1. ScNb2Mg intermetallic (#123): r2SCAN volume 20 Å³ per atom
2. Ti4Mg3 (P6/mmm): SCAN volume 19 Å³ per atom
3. ordered Mg0.5Cd0.5S (#115), (001) in-plane biaxial strain of -3.6%: PBEsol+D3(BJ) volume 23 Å³ per atom
4. I2KO6Rb (#6): PBEsol volume 18 Å³ per atom